Calculated properties

formula	system	theory	result
zircon-type hafnium silicate	chlorine incorporated on the oxygen sublattice (Cl<sub>O</sub>)	r²SCAN	shortest Cl–Hf bond length, q = -1 2.37 angstrom; off-center displacement of Cl (charge state -1) 0.23 angstrom
CdI2-type hafnium disulfide	chlorine incorporated on the sulfur sublattice (Cl<sub>S</sub>)	HSE	shortest Cl–Hf bond length, q = 0 2.68 angstrom; off-center displacement of Cl (charge state 0) 0.01 angstrom